First-principles data

* Pt7Cu (Fm-3m, #225): r2SCAN+rVV10 average DOS within approximately ±0.4 eV of the Fermi level 1.092 states/eV per atom
* TiHfCN (P4mm, #99), oxygen atom occupying a carbon lattice site (site 1 of 3), substitution level 1/12: HSE06 average DOS within approximately ±0.4 eV of the Fermi level 0.231 states/eV per atom
* Mg9Si5 (P63/m, #176), bismuth atom occupying a silicon lattice site (site 3 of 3), substitution level 1/10: rSCAN average DOS within approximately ±0.4 eV of the Fermi level 0.213 states/eV per atom
* Li5Tl2 (R-3m), neutral Li vacancy (site 2 of 3), 28-atom cell: r2SCAN average DOS within approximately ±0.4 eV of the Fermi level 0.352 states/eV per atom
* Sc3RuAl2 (P4/mmm, #123), neutral scandium-on-ruthenium antisite defect, 24 atoms per supercell: r2SCAN average DOS within approximately ±0.4 eV of the Fermi level 0.490 states/eV per atom
* ScZnGe (P63/mmc, #194): SOGGA average DOS within approximately ±0.4 eV of the Fermi level 0.244 states/eV per atom
* Ag2Cu (P3m1, #156), cadmium atom occupying a silver lattice site (site 3 of 6), substitution level 1/24: LDA average DOS within approximately ±0.4 eV of the Fermi level 0.275 states/eV per atom
* Y6GaBi2 (P-62m, #189), neutral yttrium vacancy (11-fold site), 27 atoms per supercell: r2SCAN average DOS within approximately ±0.4 eV of the Fermi level 1.185 states/eV per atom
* LaCo2Pt2Si (Cmmm, #65): PBEsol+SOC average DOS within approximately ±0.4 eV of the Fermi level 0.955 states/eV per atom, maximum local spin moment 0.856 μB, largest absolute orbital contribution to an atom's magnetic moment 0.093 μB
* HfNbCr4 (F-43m, #216), vanadium atom occupying a chromium lattice site, substitution level 1/16: r2SCAN+rVV10 average DOS within approximately ±0.4 eV of the Fermi level 0.604 states/eV per atom
* Sc8Te3S (I4mm, #107): v2-sregTM average DOS within approximately ±0.4 eV of the Fermi level 0.851 states/eV per atom
* Mo2RuNi (P4/mmm, #123), manganese atom occupying a nickel lattice site, substitution level 1/8: PBEsol average DOS within approximately ±0.4 eV of the Fermi level 0.743 states/eV per atom, spin polarisation near the Fermi level -4.32 %, net magnetic moment of the simulation cell (spin only) 1.498 μB, maximum local spin moment 1.542 μB
* Y6AsS5 (C2/m, #12): PBEsol average DOS within approximately ±0.4 eV of the Fermi level 0.396 states/eV per atom, Voigt–Reuss–Hill shear modulus 51.17 GPa, Young's modulus E in the Hill approximation 130.9 GPa, Γ-point frequency of the computational cell's topmost phonon branch 302.1 1/cm, Poisson's ratio (Voigt–Reuss–Hill average) 0.280, v_L (polycrystal) 5.735 km/s
* TaPd (P4/nmm, #129), zirconium atom occupying a tantalum lattice site, substitution level 1/16: HSE06 average DOS within approximately ±0.4 eV of the Fermi level 0.373 states/eV per atom
* Ni3RhAl8 (Pm-3m): PBEsol average DOS within approximately ±0.4 eV of the Fermi level 0.453 states/eV per atom, Γ-point frequency of the computational cell's topmost phonon branch 356.8 1/cm, mixing energy relative to RhAl2 and NiAl2 in the Fm-3m structure 4.809 meV atom⁻¹
* Pd3Sn (I4/mmm), neutral H interstitial, 32-atom cell: r2SCAN+SOC average DOS within approximately ±0.4 eV of the Fermi level 0.357 states/eV per atom
* Ta3W2Mo (Pm), neutral Mo vacancy, 36-atom cell: HSE06 average DOS within approximately ±0.4 eV of the Fermi level 0.679 states/eV per atom
* Sc2Zn3In3 (Pmmm): HSE06 average DOS within approximately ±0.4 eV of the Fermi level 0.387 states/eV per atom
* Hf2PdAg3 (P4mm, #99), neutral hafnium vacancy (next to 9 Ag and 1 Pd), 24 atoms per supercell: r2SCAN+SOC average DOS within approximately ±0.4 eV of the Fermi level 0.412 states/eV per atom
* Mg3WPt12 (P4/mmm), neutral Pt vacancy (site 2 of 5), 32-atom cell: HSE06 average DOS within approximately ±0.4 eV of the Fermi level 0.497 states/eV per atom
* Nb8As3P5 (Pmm2): r2SCAN average DOS within approximately ±0.4 eV of the Fermi level 0.252 states/eV per atom
* Nb4Mo3Rh (Pmmm, #47), manganese atom occupying a molybdenum lattice site (14-fold site), substitution level 1/12: r2SCAN+SOC average DOS within approximately ±0.4 eV of the Fermi level 0.624 states/eV per atom
* Al3SbAs2 (Cmcm): PBEsol average DOS within approximately ±0.4 eV of the Fermi level 0.303 states/eV per atom, Voigt–Reuss–Hill shear modulus 30.66 GPa, Young's modulus E in the Hill approximation 81.47 GPa, Γ-point frequency of the computational cell's topmost phonon branch 359.0 1/cm, mixing energy relative to AlAs and AlSb in the P63/mmc structure 14.61 meV atom⁻¹, Poisson's ratio (Voigt–Reuss–Hill average) 0.329
* WMo11 (Immm, #71): PBEsol average DOS within approximately ±0.4 eV of the Fermi level 0.644 states/eV per atom